Computed values

## β-SiC, point defect H_{C}, q = +1, H displaced from the lattice site on relaxation, similar to a vacancy–interstitial complex, without phonon–carrier scattering
PBEsol (partly with r²SCAN force constants) + T-matrix and Boltzmann transport results
remark: the same calculation in r2SCAN missed its lab check on dopants that give free carriers; the defect's scattering is probably a little low; may not be converged in the phonon mesh; from a small supercell, whose images affect the defect strongly
300 K lattice thermal conductivity at a defect density of 1E17 cm-3: 480 W m-1 K-1
phononic thermal conductivity at room temperature with 1 × 10¹⁸ defects per cubic centimeter: 458 W m-1 K-1
lattice thermal conductivity at room temperature for a defect concentration of 1 × 10¹⁹ cm⁻³: 350 W m-1 K-1
300 K lattice thermal conductivity at a defect density of 1E20 cm-3: 171 W m-1 K-1